First-principles data

compound, space group, case, functional, result
La2AsTe, R-3m, -, r2SCAN, electronic density of states near the Fermi level (within about 0.4 eV) 0.415 states/eV per atom
GdPd2Si2, Fmmm, -, HSE06, electronic density of states near the Fermi level (within about 0.4 eV) 0.376 states/eV per atom; spin polarisation near the Fermi level -5.72 %; largest single-site spin moment (m_max) 7.112 μ_B
pyrochlore lanthanum zirconate, -, "titanium replacing lanthanum, 1 out of 8", r²SCAN+D3(BJ), total spin magnetic moment of the cell 1 μ_B; largest single-site spin moment (m_max) 0.687 μ_B
VSnO4, I41md, -, PBEsol+DMFT, maximum dynamically screened moment of a d shell in the paramagnetic state 1.001 μ_B; largest instantaneous d-electron local moment 1.528 μ_B